Computed values

| crystal | symmetry | case | functional | result |
|---|---|---|---|---|
| Ti₂Zn₃Rh₃ | #166 | superlattice with a 2 + 2 repeat | r²SCAN | ρ_calc 8.731 g/cc; mean nearest-neighbour distance 2.592 angstrom; lattice parameter a 5.486 angstrom; lattice constant c 26.29 angstrom; mean nearest-neighbour (NN) distance of rhodium for a coordination number of 12 2.707 angstrom; mean nearest-neighbour (NN) distance of zinc for a coordination number of 12 2.742 angstrom |
| W2IrPt | P2/m | 4 + 4 superlattice | r²SCAN | ρ_calc 20.73 g/cc; mean nearest-neighbour distance 2.723 angstrom; lattice parameter a 4.894 angstrom; unit-cell edge length b 2.762 angstrom; lattice constant c 17.90 angstrom; angle β between the conventional lattice vectors a and c 90.06 ° |
| BaPdRuSiGe | #21 | superlattice with a 1 + 1 repeat | r²SCAN | ρ_calc 6.927 g/cc; mean nearest-neighbour distance 2.606 angstrom; lattice parameter a 5.885 angstrom; unit-cell edge length b 12.33 angstrom; lattice constant c 5.889 angstrom; mean nearest-neighbour (NN) distance of germanium for a coordination number of 4 2.461 angstrom |
| Pd2NiPtSi2 | Pmm2 | 3 + 3 superlattice | r²SCAN | ρ_calc 10.48 g/cc; mean nearest-neighbour distance 2.317 angstrom; lattice parameter a 3.671 angstrom; unit-cell edge length b 10.98 angstrom; lattice constant c 6.164 angstrom; mean nearest-neighbour (NN) distance of nickel for a coordination number of 8 2.432 angstrom |
| HfZrB₄ | #191 | superlattice with a 2 + 2 repeat | r²SCAN | ρ_calc 8.592 g/cc; mean nearest-neighbour distance 2.056 angstrom; lattice parameter a 3.151 angstrom; lattice constant c 14.07 angstrom; mean nearest-neighbour (NN) distance of hafnium for a coordination number of 12 2.513 angstrom; mean nearest-neighbour (NN) distance of zirconium for a coordination number of 12 2.548 angstrom |
| W₄Ir₂PtAg | #25 | - | r²SCAN | ρ_calc 19.34 g/cc; mean nearest-neighbour distance 2.756 angstrom; lattice parameter a 2.763 angstrom; unit-cell edge length b 4.488 angstrom; lattice constant c 9.850 angstrom; mean nearest-neighbour (NN) distance of tungsten for a coordination number of 12 2.784 angstrom |
| V₂Cr₂GaSnC₂ | #156 | superlattice with a 1 + 1 repeat | PBEsol | ρ_calc 7.252 g/cc; mean nearest-neighbour distance 2.168 angstrom; lattice parameter a 2.964 angstrom; lattice constant c 12.59 angstrom; mean nearest-neighbour (NN) distance of gallium for a coordination number of 12 2.806 angstrom; mean nearest-neighbour (NN) distance of tin for a coordination number of 12 2.889 angstrom |
| ZrScAl | #156 | superlattice with a 2 + 2 repeat | r²SCAN | ρ_calc 4.332 g/cc; mean nearest-neighbour distance 2.862 angstrom; lattice parameter a 4.894 angstrom; lattice constant c 6.030 angstrom; mean nearest-neighbour (NN) distance of scandium for a coordination number of 11 3.121 angstrom; mean nearest-neighbour (NN) distance of zirconium for a coordination number of 11 3.105 angstrom |